DFT results

[HSE06 on r2SCAN geometries] amorphous multicomponent oxide with In, Ga and Zn cations in a mole ratio of 2:1:1, O atom (bonded to 3 In and 1 Ga; 3.55 Å from the defect) at interstitial H (charge +1; as a hydroxyl; nearest metals Ga at 2.3 Å, In at 2.6 Å, In at 2.8 Å, Ga at 3.1 Å and In at 3.2 Å) (remark: such values missed their lab check; a learned potential made the glass; includes a lasting rearrangement of the glass): quadrupole coupling C_Q of ¹⁷O = 2.62 MHz
[RPBE] a single Cu adatom on Au(100) (remark: the same calculation in r2SCAN+rVV10 missed its lab check on barriers): hopping diffusion barrier in the easiest direction = 0.721 eV, barrier for exchange with a surface atom = 0.191 eV
[r2SCAN+rVV10] 4H-SiC(0001) passivated with one OH group per surface silicon, band of the antisymmetric Mo-O stretch of O bonded to Mo (mixed with the Si-O stretch of O bonded to Mo and Si; one mode per cell) at the reacting site after the step O-H* + MoO2Cl2 → O-MoO2Cl* + HCl, cell area 1.0 nm² (remark: an idealized termination; the product may have lower forms): harmonic wavenumber = 986 cm-1, harmonic wavenumber with D in place of H = 988 cm-1
[PBEsol on HSE06 geometries] sapphire (alumina), Ir at the Al position, charge +2, spin 1, about C1 symmetry, nucleus: Ir with 6 O at 1.87 to 1.98 Å, part of the defect and with the most spin: net spin on the atom (in its Voronoi cell) = 1.045 electrons
[DFT-PBEsol] hydroxylated (-111) face of monoclinic-phase HfO2 with singly coordinated OH at 2.3 nm⁻² and bridging OH at 2.3 nm⁻², band of the bend of OH bonded to two Hf (the higher in wavenumber of 2 such; 2 modes per cell) at the reacting site before the step O-H* + SiCl4 → O-SiCl3* + HCl, cell area 1.3 nm² (remark: such values missed their lab check in r2SCAN+rVV10): harmonic wavenumber (intensity-weighted mean) = 1139 cm-1
[DFT (r2SCAN)] hafnium silicate [I41/amd], oxygen divacancy, q = +2 (remark: such values missed their lab check): initial-state O 1s binding-energy shift from the perfect crystal (mean over 2 atoms 5.4 Å from the defect's centre) = 0.93 eV
[harmonic transition-state theory on RPBE//rev-vdW-DF2] HCOOH* → CHOH* + O* on Ru(10-15) with 2.4 Me-amd per nm², 1.69 nm² cell, Me-amd: N,N'-dimethylacetamidinate: log10 of the backward rate constant in s⁻¹ (300 °C, per site at unit coverages) = 4.4
[ωB97M-V/SMD//B3LYP-D4 with no outer waters] aqueous [Cr(C2H3O2)2(H2O)4]⁺, octahedral, quartet, ligand bound by 2 carboxyl O; ligand, in any protonation state: acetate: HOMO energy = -10.592 eV, LUMO energy (may be a diffuse state) = 0.203 eV, continuum solvation energy = -322.8 kJ/mol, dipole moment (about the center of mass) = 9.16 D
[DFT (r2SCAN)] a-InGaZnO4 (cooling rate 270 K/ps), O atom (neighbours In at 2.06 Å (which has 4 O), In at 2.09 Å (6 O), Zn at 2.14 Å (5 O); 3.47 Å from the defect) at an O vacancy with one H 3.0 Å away (charge 0; as H on metal; the missing O was bonded to 1 In, 1 Ga and 1 Zn; the metals nearest to the vacant site are Zn at 1.7 Å, In at 2.1 Å, Ga at 2.5 Å, Zn at 3.2 Å and Zn at 3.5 Å) (remark: not checked against measurements; a learned potential made the glass; this form is never the stable one in HSE06): isotropic ¹⁷O hyperfine coupling = -64.0 MHz, principal ¹⁷O hyperfine value (smallest in size) = -41.0 MHz, principal ¹⁷O hyperfine value (middle in size) = -42.0 MHz, principal ¹⁷O hyperfine value (largest in size) = -108 MHz
[r2SCAN+rVV10] H-covered Si(111), reaction SiH3CH3(g) + H* → SiH2CH3* + H2(g) (exchange with a surface group; the two bonds swap partners) at a surface Si atom, 1.15 nm² cell (remark: not checked against measurements): activation barrier (from the adsorbed state) = 2.38 eV, transition-state energy (relative to the separated reactants) = 2.22 eV, reverse barrier (from the adsorbed products) = 2.45 eV, overall barrier (largest rise from any state to a later one, desorption included) = 2.38 eV
[harmonic transition-state theory on rev-vdW-DF2] surface reaction MoBr3_ads → MoBr2_ads + Br_ads on tetragonal MoSi2(110) terminated by both Mo and Si atoms (remark: this method missed its lab check on barriers; no saddle, and the path may rise further): log10 of the forward rate constant in s⁻¹ (200 °C) = 11.7, log10 of the forward rate constant in s⁻¹ (300 °C) = 11.8, log10 of the forward rate constant in s⁻¹ (400 °C) = 11.9, log10 of the backward rate constant in s⁻¹ (300 °C, per site at unit coverages) = 12.5
[r2SCAN+rVV10] isolated Ni atom adsorbed at the B-type ledge of Co(0001) (triangular microfacet geometry): energy at the step's foot relative to the terrace = -0.751 eV